Calculated properties

formula; symmetry; system; functional; result
melilite-type ZnBa2Ge2O7; -; free holes; r2SCAN + SOC; "Seebeck coefficient α for a doping density of 1e+18/cm³ at 600 K 752 uV/K; Seebeck coefficient α for a doping density of 1e+19/cm³ at 600 K 554 uV/K; Seebeck coefficient α for a doping density of 1e+20/cm³ at 600 K 358 uV/K; Seebeck coefficient α for a doping density of 1e+21/cm³ at 600 K 181 uV/K"
molybdic anhydride; Pc; free holes; r2SCAN + SOC; "Seebeck coefficient α for a doping density of 1e+18/cm³ at 600 K 712 uV/K; Seebeck coefficient α for a doping density of 1e+19/cm³ at 600 K 513 uV/K; Seebeck coefficient α for a doping density of 1e+20/cm³ at 600 K 315 uV/K; Seebeck coefficient α for a doping density of 1e+21/cm³ at 600 K 118 uV/K"
GeSiO4; I-4; electron transport; r2SCAN + SOC; "Seebeck coefficient α for a doping density of 1e+18/cm³ at 600 K -504 uV/K; Seebeck coefficient α for a doping density of 1e+19/cm³ at 600 K -308 uV/K; Seebeck coefficient α for a doping density of 1e+20/cm³ at 600 K -132 uV/K"
half-Heusler YNiBi; F-43m; electrons; HSE06 + SOC; "Seebeck coefficient α for a doping density of 1e+18/cm³ at 600 K -9 uV/K; Seebeck coefficient α for a doping density of 1e+19/cm³ at 600 K -99 uV/K; Seebeck coefficient α for a doping density of 1e+20/cm³ at 600 K -246 uV/K; Seebeck coefficient α for a doping density of 1e+21/cm³ at 600 K -90 uV/K"